Simulation summary

formula  theory  remark  result
gas-phase reaction Hf(OMe)4(OMe2) → Hf(OMe)4 + Me2O  a collision-limit estimate on ωB97M(2)//PBE0-D3(BJ)  not checked against measurements  log10 of an upper bound on the high-pressure rate constant in s⁻¹ (200 °C) 11.9; log10 of an upper bound on the high-pressure rate constant in s⁻¹ (300 °C) 12.8
gas-phase reaction SnMe3(OCH2CF3) → SnMe3 + OCH2CF3  a collision-limit estimate on ωB97M(2)//PBE0-D3(BJ)  not checked against measurements  log10 of an upper bound on the high-pressure rate constant in s⁻¹ (200 °C) -21.6; log10 of an upper bound on the high-pressure rate constant in s⁻¹ (300 °C) -14.4; log10 of an upper bound on the high-pressure rate constant in s⁻¹ (400 °C) -9.3